LAK on r2SCAN geometries run on a-InGaZnO4 model prepared by cooling at 3 K/ps, O atom (bonded to 3 Ga; 2.60 Å from the defect) at interstitial H (charge -1; as a hydroxyl; nearest metals Ga at 2.4 Å, Ga at 2.5 Å, Zn at 2.5 Å, Ga at 2.8 Å and In at 2.8 Å) (remark: such values missed their lab check; a learned potential made the glass; the structure isn't a minimum in HSE06; metals trap two of the electrons, and in HSE06 such forms are almost never as stable as charge +1; includes a lasting rearrangement of the glass) finished: quadrupole coupling C_Q of ¹⁷O = 4.14 MHz